ωB97M-V//ωB97X-D3(BJ) gives gaseous CH2SiMe3 (name: trimethylsilylmethyl radical) a C 2p share of the extra electron's orbital in the relaxed anion of 88 %, a Si 3p share of the extra electron's orbital in the relaxed anion of 5 % and a root-mean-square radius of the extra electron's orbital in the relaxed anion of 1.7 Å. r2SCAN on HSE06 geometries gives a C interstitial (Cᵢ) in cubic diamond (carbon) (charge -1, spin 1/2, about C2v symmetry, nucleus: C with 4 C at 1.49 to 1.56 Å, 2.21 Å from the atom with the most spin, mean of 4 alike) a net spin on the atom (in its Voronoi cell) of 0.030 electrons. CCSD(T)-corrected RPA+rSE//r2SCAN+rVV10 predicts that acetic acid adsorbed on α-cristobalite SiO2(101) with 2.4 OSiMe3 and 2.4 OH per nm² (molecularly adsorbed at 0.61 per nm²) (remark: not checked against measurements; distant slab atoms move, so it may depend on the cell's size; one of several forms of this termination; at best metastable, as a reacted form is lower in r2SCAN+rVV10) has an adsorption energy (negative if bound) of -0.77 eV. scalar-relativistic r2SCAN predicts that the Zr + Nb system (two neutral atoms in free space) (classical trajectories on the repulsive branch of the lowest potential curve found, Nb impinging on stationary Zr, laboratory impact energy) (remark: not checked against measurements) has a nuclear stopping cross section (at 202 eV) of 463 eV Å², a nuclear stopping cross section (at 606 eV) of 918 eV Å², a nuclear stopping cross section (at 2018 eV) of 1710 eV Å² and a nuclear stopping cross section (at 6055 eV) of 2660 eV Å². ωB97M-V//ωB97X-D3(BJ) gives the gas-phase dissociation AlMe(vinyl) → Al(vinyl) + CH3 (remark: not checked against measurements) a bond dissociation energy at 0 K of 1.75 eV. r2SCAN+rVV10 with spin–orbit coupling gives Ru_Pt in free-standing monolayer 1T-PtSe₂ (remark: such values missed their lab check) a transition level above valence band (+1/0) of -0.24 eV, a transition level below conduction band (+1/0) of 1.64 eV, a transition level relative to the vacuum level (+1/0) of -5.99 eV, a transition level above valence band (0/-1) of 0.78 eV, a transition level below conduction band (0/-1) of 0.61 eV and a transition level relative to the vacuum level (0/-1) of -4.97 eV. BEEF-vdW on rescaled rev-vdW-DF2 geometries predicts that S substituting for one Rh atom in the first layer of the Rh(111) surface (relaxed S position: off-site) (remark: the same calculation in rev-vdW-DF2 missed its lab check on pure metals) has a substitution energy (S taken from gaseous H2S minus H2, Rh returned to solid Rh) of -0.58 eV and a segregation energy (from the like site 4.3 Å deep, negative if this site is favored) of -1.72 eV. DFT-r2SCAN predicts that LiTaO₃ (lithium metatantalate) [#161] (LiNbO₃ prototype, isotropic in-plane tensile strain in (101̄0), out-of-plane dimension relaxed) has a lowest phonon frequency (over a small supercell's wavevectors without the translations, negative if imaginary, at 4% biaxial strain) of 2.27 THz. HISS gives an O vacancy near the interface of orthorhombic Hf₀.₅Zr₀.₅O₂(100) on amorphous SiO₂ (5.0 Å into the amorphous SiO2 from interface 1, total charge 0, reaction: Si-Si + H2 → Si-H + H-Si) (remark: one path at one site in one model; may include a change elsewhere in the stack; not checked against measurements) an energy of the initial state relative to the neutral site alone and H2 in the gas of 0.02 eV, an energy of the transition state relative to the neutral site alone and H2 in the gas of 2.25 eV and an energy of the final state relative to the neutral site alone and H2 in the gas of -0.77 eV. ωB97X-D3(BJ) predicts that gaseous MoHF2 (name: difluorohydridomolybdenum) has a Mo-H distance of 1.715 Å, a Mo-F distance (center to ligand) of 1.856 Å, a F-Mo-F angle of 127 degrees and a F-Mo-H angle of 117 degrees. HSE06 on r2SCAN geometries predicts that an O atom (bonded to 1 In, 1 Ga and 1 Zn; 2.73 Å from the defect) at interstitial H (charge +1; as a hydroxyl; nearest metals Ga at 2.4 Å, Zn at 2.4 Å, Ga at 2.6 Å, In at 2.9 Å and Ga at 3.1 Å) in amorphous In-Ga-Zn oxide (In:Ga:Zn = 1:3:6) (remark: such values missed their lab check; a learned potential made the glass) has a quadrupole coupling C_Q of ¹⁷O of 5.63 MHz. r2SCAN+rVV10 gives BMe3 adsorbed on bare Ir(111) (molecularly adsorbed at 0.98 per nm²) (remark: at best metastable, as a reacted form is lower in r2SCAN+rVV10) a deformation energy of the surface of 0.28 eV, a deformation energy of the adsorbate of 1.39 eV, an interaction energy of the deformed adsorbate and surface of -2.27 eV and a nonlocal dispersion term of the adsorption energy of -0.64 eV. r2SCAN on HSE06 geometries predicts that a Se dopant on an O site (Se_O) in InGaZnO₄ (indium gallium zinc oxide) [#10] (Ga and Zn ordered in rows, charge +1, spin 1/2, on the O site with 2 Ga and 2 Zn at a mean 2.03 Å, about Cs symmetry, nucleus: Se with 2 Ga at 2.33 Å and 2 Zn at 2.35 to 2.51 Å, part of the defect and with the most spin) (remark: this charge is never the stable one) has a net spin on the atom (in its Voronoi cell) of 0.493 electrons. LC-ωPBE-D3(BJ)/SMD//B3LYP-D4 gives the transformation of Br₂ plus Ga(OH)₂(AsH₂)(H₂O) into AsH₂Br plus GaBr(OH)₂(H₂O) under aqueous conditions (1 M undissociated species in pure water, implicit solvent only) (remark: checked against only a few measurements) a Gibbs energy of reaction at 25 °C of -220.4 kJ/mol. DFT-r2SCAN gives the C–N complex (C_O–N_O) in monoclinic gallia (charge +3, at a 3-fold site of O, C1 symmetry, local vibrational mode: the 2nd highest of 2, mainly a stretch of O-C) (remark: its lab check passed, but had no case like this; the structure may be metastable in r2SCAN) a harmonic wavenumber of 1036 cm-1, a harmonic wavenumber (¹⁵N in place of ¹⁴N at the defect's N) of 1034 cm-1, a harmonic wavenumber (¹³C in place of ¹²C at the defect's C) of 1009 cm-1 and a harmonic wavenumber (¹⁸O in place of ¹⁶O at an O 1.37 Å from the defect's C) of 1020 cm-1. r2SCAN-D4//PBE0-D3(BJ) predicts that the gas-phase reaction ZrCp2Me2 + HF → ZrCpMe2F + CpH (remark: not checked against measurements; the barrier from the reactants' complex may be much higher) has an activation enthalpy at 298 K (one step, from separated reactants) of 44.0 kJ/mol.